Calculated properties

Q: What does r2SCAN give for V2CrFe in #123?
A: The ħω_p (intraband, unscreened) is 4.32 eV, the minimum unscreened ħω_p over polarizations is 4.20 eV, the position of the lowest plasmon resonance is 16.15 eV, the opaque-surface solar absorptance α_sol is 43 %, the luminous transmittance of a 10 nm thick film is 16 % and the hyperbolic spectral bandwidth Δ(ħω) is 0.00 eV.

Q: What does r2SCAN+rVV10 give for Cs2MgPo2 in #72?
A: The heat of formation is -1.1 eV per atom.

Q: What does r2SCAN give for PaCo2SiC in #63?
A: The net magnetic moment μ is 0.0 μB/atom.

Task: estimate the r2SCAN result for Sc7Zr2 in #162.
Answer: imaginary part of the interband dielectric function at 0.5 eV 78, imaginary part of the interband dielectric function at 0.75 eV 47, imaginary part of the interband dielectric function at 1 eV 42, imaginary part of the interband dielectric function at 1.25 eV 31, imaginary part of the interband dielectric function at 1.5 eV 20 and imaginary part of the interband dielectric function at 2 eV 16

Q: What does r2SCAN give for Nb2V4Co3C3 in #15?
A: The zz component of the Nb electric-field-gradient tensor in its principal axis system is 3.49 ×10²¹ V/m², the asymmetry parameter η of the Nb EFG tensor is 0.43, the abs(CQ) for Nb is 27.0 MHz and the highest Nb NQR frequency is 4.43 MHz.

Task: estimate the r2SCAN result for La7Ir5 in #12.
Answer: Fermi-level DOS projected onto La 5d orbitals (per eV per La atom) 0.61, Fermi-level DOS projected onto La 4f orbitals (per eV per La atom) 0.056 and Fermi-level DOS projected onto Ir 5d orbitals (per eV per Ir atom) 0.14

Q: What does r2SCAN give for NdFeSi in #129?
A: The average volume per atom is 20 Å³/atom.

Task: estimate the r2SCAN result for CuAu in Pm-3m.
Answer: plasma frequency 9.09 eV, RMS Fermi velocity 12.9 ×10⁵ m/s and ρλ 7.71 ×10⁻¹⁶ Ω m²

Task: estimate the r2SCAN+rVV10 result for MgZnTe2 in Pna21.
Answer: average volume per atom 31 Å³/atom

Q: What does r2SCAN give for Y2AgAl3 in #69?
A: The color coordinate L* is 72, the colour parameter a* is 6, the colour coordinate b* is 1 and the CIELAB chroma C* is 7.

Q: What does r2SCAN give for Cs3RbZn2Sn2 in #6?
A: The ΔE_hull is 1 meV/atom, the cohesive energy is 1.78 eV per atom, the mass per unit volume is 4.12 g/cm³ and the formation energy E_f calculated with spin–orbit coupling (SOC) is -0.252 eV per atom.

Task: estimate the r2SCAN result for Pd13In5 in #12.
Answer: nearest-neighbour bond length d(Pd–In) 2.68 Å and nearest-neighbour Pd–Pd distance 2.77 Å

Task: estimate the r2SCAN result for CsTlO2 in #166.
Answer: bulk/shear modulus ratio 3.56, longitudinal speed of sound 3.63 km/s, shear sound velocity 1.64 km/s, Debye-averaged speed of sound 1.85 km/s, T_Debye 209 K and κph,min 0.55 W/m-K

Task: estimate the r2SCAN result for BaCu5Al2 in Immm.
Answer: mass per unit volume 6.06 g/cm³

Q: What does r2SCAN give for ScRhSb2 in #164?
A: The average QTAIM charge of Sc is 1.55 e, the average QTAIM charge of Rh is -0.71 e and the average QTAIM charge of Sb is -0.42 e.

Task: estimate the r2SCAN+rVV10 result for ZnAu2SiTe4 in #121.
Answer: wavelength of the dip in reflectivity 630 nm and dip reflectivity R_dip 33 %

Q: What does r2SCAN+rVV10 give for Y6Sb3AsS2 in C2/m?
A: The average Bader volume of Y is 16.1 Å³, the average Bader volume of Sb is 39.4 Å³, the average Bader volume of As is 34.1 Å³ and the average Bader volume of S is 29.7 Å³.

Task: estimate the r2SCAN result for Nb6PtGe in #200.
Answer: average volume per atom 17 Å³/atom

Task: estimate the r2SCAN result for ScNi5In7 in #44.
Answer: electronic density of states at the Fermi level N(EF) 0.58 per eV per atom

Q: What does r2SCAN give for In5Ga4Sn2 in C2/m?
A: The zz component of the Sn electric-field-gradient tensor in its principal axis system is -5.74 ×10²¹ V/m² and the asymmetry parameter η of the Sn EFG tensor is 0.33.

Q: What does r2SCAN give for Cu8As in #139?
A: The imaginary part of the interband dielectric function at 3 eV is 9.4 and the imaginary part of the interband dielectric function at 5 eV is 6.9.

Task: estimate the r2SCAN result for Ag2ScF5 in #62.
Answer: calculated bandgap 2.4 eV

Task: estimate the r2SCAN result for Cu2CdSnSe2S2 in #42.
Answer: bulk/shear modulus ratio 2.79, longitudinal speed of sound 4.29 km/s, shear sound velocity 2.11 km/s, Debye-averaged speed of sound 2.37 km/s, T_Debye 249 K and κph,min 0.59 W/m-K

Task: estimate the r2SCAN result for Na2LiHgF6 in #1.
Answer: average Bader volume of Na 8.4 Å³, average Bader volume of Li 3.1 Å³, average Bader volume of Hg 16.1 Å³ and average Bader volume of F 15.7 Å³